Simulation summary

With diffusion Monte Carlo on cohesion (with LDA's fixed nodes, against r²SCAN), we obtain for IO2 in P21/c a ΔE_coh (DMC − DFT) of -0.23 eV atom⁻¹.

Calculations on rock salt BaS with diffusion Monte Carlo on cohesion (with LDA's fixed nodes, against r²SCAN+rVV10) yield a ΔE_coh (DMC − DFT) of -0.27 eV atom⁻¹.

Calculations on anti-Ruddlesden-Popper Ca4Sb2O in I4/mmm with diffusion Monte Carlo on cohesion (with LDA's fixed nodes, against r²SCAN) yield a ΔE_coh (DMC − DFT) of -0.19 eV atom⁻¹.

Calculations on anti-K2NiF4-type Ca4As2O with diffusion Monte Carlo on cohesion (with LDA's fixed nodes, against r²SCAN) yield a ΔE_coh (DMC − DFT) of -0.19 eV atom⁻¹.

With diffusion Monte Carlo on cohesion (with LDA's fixed nodes, against r²SCAN), we obtain for Mg2SrN2 in P-3m1 a ΔE_coh (DMC − DFT) of -0.11 eV atom⁻¹.

Calculations on AlMg2SbN4 in Pc with diffusion Monte Carlo on cohesion (with LDA's fixed nodes, against r²SCAN+rVV10) yield a ΔE_coh (DMC − DFT) of -0.09 eV atom⁻¹.